Simulation summary

KErW [C2/c] by r2SCAN shifted to the HSE06 gap → refractive index at 589 nm (at 65° from c) 2.07, refractive index at 589 nm (at 24° from a) 2.13, refractive index at 589 nm (along b) 2.13
Sc6PtP2Se3 [C2/m] by DFT (r2SCAN) → states at the Fermi level 0.51 per eV per atom
RbYbZrF7 [Cmcm] by DFT (r2SCAN) → electron mass (along c) 5.6 m_e, electron mass (along b) 17 m_e, electron mass (along a) 46 m_e
ordered InSb0.25As0.75 [P-43m] by r2SCAN+rVV10 → permittivity at 633 nm (ε1) 15, permittivity at 633 nm (ε2) 11